Compound	Space group	Case	Method	Result
PdNi	R$\bar{3}$m	+2% equibiaxial strain in (0001)	MACE-MPA-0 (machine-learned potential)	strain energy per atom 9.935 meV per atom; mean in-plane stress (negative in compression) 5.601 GPa
cubic perovskite cesium lead trifluoride	-	uniaxial [111] strain of +1%, laterally clamped	PBE+D3(BJ)	strain energy per atom 0.702 meV per atom; uniaxial tensile stress (negative in compression) 0.545 GPa